First-principles data

| Crystal | Space group | Functional | Formation energy [eV atom⁻¹] |
|---|---|---|---|
| monoclinic Ba<sub>2</sub>TeO<sub>5</sub> | C2, no. 5 | DFT-r2SCAN | -2.20 |
| tetragonal WNa<sub>3</sub>H<sub>8</sub> | I-42m, no. 121 | DFT-r2SCAN | -0.22 |
| TlBaSrCa2Cu3O9 | Pm | DFT-r2SCAN | -1.89 |
| cubic GaRuCoCr | F-43m, no. 216 | DFT-r2SCAN | -0.14 |